When protactinium pentachloride (PaCl5) (#15) is calculated with HSE06 hybrid DFT, the calculated band gap is 3.79 eV.